## AuIn2 in Fm-3m
r2SCAN results
Au–In nearest-neighbor distance: 2.85 angstrom

## double perovskite Ca2InNbO6, temp. 600 K
r2SCAN results
lattice thermal conductivity along the a axis: 2.6 W/(m·K)
κ_lat (b axis): 2.5 W/(m·K)
κ_lat (c axis): 2.7 W/(m·K)

## rhombohedral tricalcium borate (Ca3(BO3)2) in R-3c, electron transport
HSE06+SOC results
S (900 K, doping 1e+18 cm⁻³): -556 μV/K
S (900 K, doping 1e+19 cm⁻³): -359 μV/K
S (900 K, doping 1e+20 cm⁻³): -175 μV/K

## rhombohedral ordered Cd0.5Zn0.5Se in R3m
r2SCAN+rVV10 and r2SCAN results
phonon frequency ω of the mode with the highest Raman intensity: 150 1/cm
strongest Raman peak area as % of total spectral area: 70
absolute Raman scattering efficiency of the strongest line: 200 ×10⁻⁹ per cm per sr
summed Raman efficiency ΣS_i (all peaks): 290 ×10⁻⁹ per cm per sr
average high-frequency dielectric constant ε∞: 6.54

## rhombohedral Ba3Gd4O9 in R32
r2SCAN and HSE06 results
frequency of the most intense IR-active phonon: 403 1/cm
intensity of the strongest IR band: 3334 km/mol
sum of infrared (IR) band intensities: 13330 km/mol
max. polar LO freq.: 644 1/cm

## rhombohedral Rh3Te8 in R-3
PBEsol+SOC results
temperature coefficient of resistance (TCR) at 300 K: 0.35 % per K
electrical resistivity at 77 K: 13 micro-ohm cm
electrical resistivity ρ at 300 K of a 8 nm wire oriented along the most favourable of the three axes: 86 micro-ohm cm
current-weighted average electron MFP ⟨ℓ⟩ at 300 K: 6.8 nm
transport relaxation time τtr (Drude model, 300 K): 12 fs
κel at 300 K from the Wiedemann–Franz relation: 11 W/(m·K)

## CaGe3S4 in Cmcm
HSE06+SOC results
intrinsic electrical conductivity in the a direction divided by the relaxation time at 600 K: 2.9e-05 ×10¹⁸ per Ω m s
intrinsic electrical conductivity in the a direction divided by the relaxation time at 900 K: 0.0027 ×10¹⁸ per Ω m s
intrinsic σ/τ along b at 600 K: 6.1e-05 ×10¹⁸ per Ω m s
intrinsic σ/τ along b at 900 K: 0.0045 ×10¹⁸ per Ω m s
undoped electrical conductivity over relaxation time along the c axis at 600 K: 0.00017 ×10¹⁸ per Ω m s
undoped electrical conductivity over relaxation time along the c axis at 900 K: 0.011 ×10¹⁸ per Ω m s

## beta-Na2ThF6, free holes
HSE06+SOC results
S (300 K, doping 1e+18 cm⁻³): 755 μV/K
S (300 K, doping 1e+19 cm⁻³): 557 μV/K
S (300 K, doping 1e+20 cm⁻³): 358 μV/K
S (300 K, doping 1e+21 cm⁻³): 162 μV/K

## monoclinic Na2Mo3Te3O16 in C2
HSE06 results
ε∞: 3.94
refr. index: 1.98
birefringence Δn: 0.106
reflectance R (hν < Eg): 0.109
electronic polarizability αe: 39.9 Å³ per formula unit

## Ba3Cd2Sb4 in C2/m
HSE06+SOC results
undoped σ/τ along the least conducting axis at 300 K: 1.5 ×10¹⁸ per Ω m s
undoped σ/τ along the least conducting axis at 600 K: 1.6 ×10¹⁸ per Ω m s
undoped σ/τ along the least conducting axis at 900 K: 1.8 ×10¹⁸ per Ω m s

## Cs2NaVO4 in P21/m, electrons
r2SCAN+SOC results
peak thermoelectric power factor per relaxation time at 300 K: 9.2 ×10¹⁰ W/(m K² s)
peak thermoelectric power factor per relaxation time at 600 K: 11 ×10¹⁰ W/(m K² s)
peak thermoelectric power factor per relaxation time at 900 K: 9.6 ×10¹⁰ W/(m K² s)

## half-Heusler HfRhBi, electron transport
HSE06+SOC results
peak thermoelectric power factor per relaxation time at 300 K: 21 ×10¹⁰ W/(m K² s)
peak thermoelectric power factor per relaxation time at 600 K: 53 ×10¹⁰ W/(m K² s)
peak thermoelectric power factor per relaxation time at 900 K: 84 ×10¹⁰ W/(m K² s)